First-principles data

## rhombohedral Rb$_{3}$CrO$_{3}$F$_{3}$ (R3, rhombohedral)
DFT-PBEsol results
enthalpy of formation: -2.29 eV/atom

## Ga5P4Sb (Imm2), +1% biaxial strain in the (100) plane
DFT (LDA) results
energy difference ΔE with respect to the unstrained lattice: 2.303 meV per atom
mean in-plane normal stress in the tension-positive convention: 1.739 GPa

## tetragonal InAl$_{2}$N$_{3}$ (I$\bar{4}$m2, tetragonal)
PET-MAD-S 1.6 (machine-learned potential) results
mean atomic volume: 12.0 Å³/atom

## LaBi2O4Br (P4/mmm), -0.8% uniaxial strain along [100]
DFT-r2SCAN results
static k value: 31.6

## monoclinic Ba$_{2}$Ag$_{5}$BiSe$_{3}$S$_{3}$ (Cm, monoclinic)
BEEF-vdW results
effective mass of electrons: 0.55 m₀

## monoclinic Ti$_{4}$SiGe$_{3}$ (Cm, monoclinic)
DFT-r2SCAN results
enthalpy of formation: -0.67 eV/atom

## trigonal MnV$_{3}$Se$_{8}$ (P$\bar{3}$m1, trigonal)
rVV10 results
remark: doubtful: the cell and its end members may not have kept one structure
ΔE$_{mix}$ vs. P$\bar{3}$m1 MnSe$_{2}$ and P$\bar{3}$m1 VSe$_{2}$: 12.37 meV per atom

## monoclinic MgSnO$_{3}$ (P2$_{1}$/m, monoclinic), ε_[010] = -2.4%, uniaxial
BEEF-vdW results
remark: without LO-TO splitting
ω$_{max}$(Γ): 682 1/cm